First-principles data

Sn2GeSSe5 [P3m1, #156], +3.6% shear strain between [11-20] and [1-100]
functional: DFT-LDA
lowest Γ-point phonon frequency excluding acoustic modes (imaginary reported as negative): 19.71 1/cm

Li2GeN2 [I4/mmm, #139]
functional: DFT-LDA
lowest Γ-point phonon frequency excluding acoustic modes (imaginary reported as negative): 165.7 1/cm

MgVI4 [R-3m], +3.6% uniaxial strain along [11-20]
functional: DFT-LDA
lowest Γ-point phonon frequency excluding acoustic modes (imaginary reported as negative): 21.49 1/cm

HfNb2 [Cmmm, #65], on the lattice of TaNb2
functional: r2SCAN meta-GGA
lowest Γ-point phonon frequency excluding acoustic modes (imaginary reported as negative): 80.30 1/cm

TiTa2Nb3 [P4/mmm]
functional: DFT (PBEsol)
lowest Γ-point phonon frequency excluding acoustic modes (imaginary reported as negative): 52.52 1/cm

CsHgBiF6 [P312, #149]
functional: DFT (PBEsol)
lowest Γ-point phonon frequency excluding acoustic modes (imaginary reported as negative): 17.71 1/cm
mean high-frequency relative permittivity: 2.478
direction-averaged n(0): 1.574
n_e − n_o: -0.163

NiRu3 [C2/m, #12]
functional: MACE-MPA-0 (machine-learned potential)
lowest Γ-point phonon frequency excluding acoustic modes (imaginary reported as negative): 94.37 1/cm

TaVGe [Fmmm, #69]
functional: HSE06 hybrid DFT
lowest Γ-point phonon frequency excluding acoustic modes (imaginary reported as negative): 73.50 1/cm